Calculated properties

## amorphous In-Ga-Zn-O (In:Ga:Zn = 1:1:2), O atom (neighbours Zn at 1.86 Å (which has 4 O), Zn at 1.99 Å (4 O), Zn at 2.01 Å (4 O), Zn at 2.18 Å (5 O)), defect-free, quenched sample 6, 1 eV broadening, energy scale calibrated to ZnO's measured peak
r²SCAN with a full core hole results
remark: not checked against measurements; a learned potential made the glass
O K-edge absorption cross section at the 1st of 3 peaks: 1.07 Mb
oxygen K-edge photoabsorption cross section at peak 2 of 3: 0.59 Mb
O K-edge absorption cross section at the 3rd of 3 peaks: 0.49 Mb

## Cu (Fm-3m), cleavage through a sheet of interstitial He in the (100) plane, 3.92 He per nm² or 1 per 4 primitive cells of the plane, neutral cell, cut between atomic planes 1.79 Å apart, with He in the crystal before cleaving
DFT-r2SCAN results
Bader charge on He: -0.11 e
nearest He–Cu separation: 1.819 Å
dilation normal to the plane of the sheet: 0.41 Å